compound  space group  case  method  theoretical gap between filled and empty levels [eV]
Ga7AlP8  R3m, No. 160  zinc dopant on a gallium site (site 1 of 7), site fraction 1/21  r2SCAN meta-GGA  0.000
GaAl2N2P  P1, No. 1  germanium dopant on an aluminum site (site 3 of 4), site fraction 1/8  HSE06 hybrid DFT  0.000